First-principles data

[DFT (r2SCAN)] InRe3N6 (space group P6322): volumetric mass density = 10.66 g cm⁻³, energy relative to the most stable decomposition products = -89 meV/atom, cohesive energy Ec = 5.48 eV atom⁻¹